We ran r²SCAN-D4//ωB97X-D3(BJ) on gaseous RhH(SH)Cl3 (remark: the singlet is spin-contaminated, so the true gap may be twice this; a species has a lower, rearranged form) and found that its singlet–triplet gap (ES − ET) is 3.3 kJ/mol.